Computed values

Crystal; Space group; Case; Functional; Strain along the (0001) plane normal [%]
Ta5Al2C3; R-3m, No. 166; biaxial ε∥ = -2%, (0001) plane; DFT-PBE; 1.351
ordered TiS1.5Te0.5; P3m1, No. 156; biaxial ε∥ = +1%, (0001) plane; PBE+D3(BJ); -0.446
ordered Sn0.125Si0.875; P3m1, No. 156; biaxial ε∥ = -2%, (0001) plane; DFT-PBEsol; 0.824
NbMo3S4Se4; P3m1, No. 156; biaxial ε∥ = +4.5%, (0001) plane; PBE+D3(BJ); -1.593